First-principles data

r2SCAN+rVV10 predicts that CuAu(101) on a V-terminated SrVO3(001) (cubic perovskite structure) substrate has an interfacial cleavage energy of 1.17 J/m^2, a Wad (capped at 2γ_metal) of 1.17 J/m^2, a θc of 100 deg and an interfacial separation of 2.29 angstrom.
r2SCAN+rVV10 gives Pd(001) on Ta2O5(110) (B-type pentoxide structure) (remark: this method failed a lab check: a work of adhesion's change between two substrates) an interfacial cleavage energy of 1.25 J/m^2, a Wad (capped at 2γ_metal) of 1.25 J/m^2 and a θc of 114 deg.